[r2SCAN+rVV10] hydroxylated rutile SnO2(110), with 4.7 terminal OH and 4.7 bridging OH per nm², reaction O-H* + ZnCl2 → O-ZnCl* + HCl (first ligand exchange), 1.29 nm² cell (remark: sensitive to the slab's thickness): q_Bader of the reacting H atom at the TS = 0.45 e, q_Bader of the reacting Zn atom at the TS = 1.26 e, q_Bader of the reacting Cl atom at the TS = -0.44 e
[r2SCAN+rVV10] otherwise H-covered diamond(001)-2×1, reaction CH3* → CH2* + H* (decomposition of an adsorbed fragment; the group's H moves to a surface C atom that is bonded to its site) at the two atoms of one dimer (C-CH3 and bare C), 1.01 nm² slab cell: q_Bader of the reacting H atom at the TS = 0.09 e